Computed values

Formula & System & Functional & Remark & Transition-state energy (relative to the separated reactants) [eV] & Activation barrier (from the adsorbed state) [eV] & Reaction energy (from the separated reactants to the adsorbed products) [eV] & Reaction energy (from the separated reactants to the separated products) [eV] \\
\hline
amorphous HfO2 with 6.7 OH per nm² & reaction O-[C3H9Si]* + HfCpCl3 → O-Hf(C5H5)Cl2* + [C3H9Si]Cl (HfCpCl3 = trichloro(cyclopentadienyl)hafnium) at a full inhibitor layer of (dimethylamino)trimethylsilane (bound by SiMe3(NMe2) + H* → SiC3H9* + C2H7N; 2.5 per nm²), 1.19 nm² cell & r2SCAN+rVV10 & not checked against measurements; one patch of a glass that a learned potential made & 1.65 & 2.40 & -0.45 & 0.08 \\